Calculated properties

compound  space group  functional  remark  formation energy per atom [eV/atom]
rhombohedral Co1 Ru1 Si4  R-3m  LDA  -  -0.46
cubic Cd3 Na2 Se4  P-43m  PBE+D3(BJ)  -  -0.68
In4Al2P5Sb  Cm  PBEsol  -  -0.22
cubic ordered Mg0.25Cd0.75O  P-43m  PBE  -  -1.38
orthorhombic Mo1 N3 W2  Immm  MACE-MPA-0 (machine-learned potential)  -  0.01
monoclinic Cl1 Se1 Zn1  P21/m  r2SCAN+D3(BJ)  -  -0.83
trigonal Au1 In1 Se2  P3m1  LAK  doubtful: it includes the strain energy of another functional's geometry  -0.37
tetragonal ordered SrZr0.5Hf0.5O3  I4/m  r2SCAN  doubtful: it includes the strain energy of another functional's geometry  -3.69